At the DFT-PBEsol level, lithium indium oxide (I41/amd, No. 141) shows a density of 5.86 g/cm³ and an energy above competing phases of -38 meV/atom. At the DFT-r2SCAN level, Fe16Co32Si15 (Im-3m, No. 229) shows a density of 7.65 g/cm³, an energy above competing phases of 23 meV/atom, a cohesive energy of 5.08 eV/atom and a states at Fermi level of 0.15 per eV per atom. At the DFT-r2SCAN level, Hg4Sc3Hf6N8 (P-3m1) shows a density of 11.68 g/cm³, an energy above competing phases of 21 meV/atom, a cohesive energy of 5.91 eV/atom and a states at Fermi level of 0.27 per eV per atom. At the DFT-r2SCAN level, V3W11Mo2SnAs (I4mm, No. 107) shows a density of 14.75 g/cm³, a cohesive energy of 6.65 eV/atom and a states at Fermi level of 0.482 per eV per atom.